First-principles data

1. RhClI2, point defect Te_I in a sheet, 1 in 16: HSE06 ΔE_sub 0.66 eV
2. tetragonal RhCaN (space group P4_2/mmc), point defect Al_Rh, 1 in 8: r2SCAN ΔE_sub -0.58 eV